{"formula": "LaF3(0001)", "case": "top La atom (originally bonded to 9 F) carrying 1 TMEDA (TMEDA = tetramethylethylenediamine), 1.33 nm² cell", "xc": "r2SCAN+rVV10", "Bader charge of the La atom [e]": 2.38, "total Bader charge of the ligands [e]": 0.10, "outward displacement of the La atom [Å]": 0.15, "length of the La atom's shortest bond to the surface [Å]": 2.45, "number of the La atom's remaining bonds to the surface": 9}